Computed values

Compound  Space group  System  Functional  Remark  Result
triclinic C11H10Cu2I2N2S  P-1  vacant Cu site, site 2i at 0.43 0.41 0.08  r2SCAN+rVV10 with HSE06 band edges  -  acceptor ionization energy (0/-1) 0.32 eV; (0/-1) defect level below the bottom of the conduction band 2.46 eV
hexagonal F22O2SrZr6  P63mc  vacant F site, site 2a at 0 0 0.31  r2SCAN with HSE06 band edges  The perfect crystal gains by a distortion that a defect or a carrier set off in another calculation, so it is probably unstable at 0 K, and these numbers are for the undistorted form; Its formation energy is below zero at every Fermi level, so either the crystal takes up this defect in bulk, or a competing phase that would limit it isn't listed  (+1/0) defect level above the top of the valence band 5.53 eV; donor ionization energy (+1/0) 1.25 eV
4H-carborundum  -  Sc substitutional on Si adjacent to a Sc substitutional on Si  HSE06  at or just beyond a band edge in HSE06  (+1/0) defect level above the top of the valence band -0.01 eV; donor ionization energy (+1/0) 3.15 eV
ZnP2S6  C2/c  Cl on S's site, site 8f at 0.11 0.09 0.59  HSE06  -  (+1/-1) defect level above the top of the valence band 1.61 eV; (+1/-1) defect level below the bottom of the conduction band 1.43 eV
monoclinic hafnium dioxide  -  S substitutional on O adjacent to a C substitutional on O  HSE06  C_O–S_O(+6) may not be converged; C_O–S_O(+4) may not be converged; a level of C_O–S_O may be missing  (+6/+4) defect level above the top of the valence band 2.26 eV; (+6/+4) defect level below the bottom of the conduction band 3.42 eV
α-gallium(III) nitride  -  F interstitial defect adjacent to a Li substitutional on Ga  HSE06  Li_Ga–F_i can rearrange into a lower defect  (-1/-2) defect level above the top of the valence band 2.16 eV; (-1/-2) defect level below the bottom of the conduction band 1.03 eV; (-2/-3) defect level above the top of the valence band 2.38 eV; (-2/-3) defect level below the bottom of the conduction band 0.82 eV
NaCl-type rubidium hydride  -  native H interstitial  HSE06  -  (+1/-1) defect level above the top of the valence band 2.73 eV; (+1/-1) defect level below the bottom of the conduction band 1.17 eV
rooseveltite (bismuth(III) arsenate)  -  native O interstitial  r2SCAN with HSE06 band edges  further charges may be stable  (+2/0) defect level above the top of the valence band 1.05 eV; (+2/0) defect level below the bottom of the conduction band 3.77 eV; (0/-2) defect level above the top of the valence band 2.10 eV; (0/-2) defect level below the bottom of the conduction band 2.72 eV
cubic O6Sc3Y  Ia-3  vacant O site  DD-RSH-CAM  further charges may be stable  (+2/+1) defect level above the top of the valence band 4.19 eV; (+2/+1) defect level below the bottom of the conduction band 2.88 eV; (+1/0) defect level above the top of the valence band 5.06 eV; donor ionization energy (+1/0) 2.00 eV
monoclinic ordered MgSnAs1.5P0.5  C2  Al substitutional on Mg  HSE06  -  (+1/0) defect level above the top of the valence band 1.47 eV; donor ionization energy (+1/0) 0.01 eV
Ba2ScSbO6  Fm-3m  Mn on Sc's site  HSE06  -  (+1/0) defect level above the top of the valence band 1.18 eV; donor ionization energy (+1/0) 4.17 eV; acceptor ionization energy (0/-1) 1.90 eV; (0/-1) defect level below the bottom of the conduction band 3.44 eV; (-1/-3) defect level above the top of the valence band 4.63 eV; (-1/-3) defect level below the bottom of the conduction band 0.72 eV
monoclinic Ag2Se3Si  P21/c  Al substitutional on Si  r2SCAN with HSE06 band edges  -  acceptor ionization energy (0/-1) 0.13 eV; (0/-1) defect level below the bottom of the conduction band 1.55 eV